First-principles data

| formula | symmetry | case | functional | result |
|---|---|---|---|---|
| Ag4Al3 | Immm | (001)-plane biaxial strain: +2% | BEEF-vdW | density of states within about 0.2 eV of the Fermi energy 0.299 states/eV per atom; strain energy per atom 5.817 meV atom⁻¹; avg. in-plane stress (+ = tension) 2.608 GPa |
| In2Al2As3N | Amm2 | - | PBEsol | density of states within about 0.2 eV of the Fermi energy 0.129 states/eV per atom |
| Ag4NiAu | P4/mmm | using the Rh4NiAu cell parameters | PBEsol | density of states within about 0.2 eV of the Fermi energy 0.386 states/eV per atom |
| CaAl3Au4 | P4/mmm | - | r²SCAN+D3(BJ)+SOC | density of states within about 0.2 eV of the Fermi energy 0.305 states/eV per atom |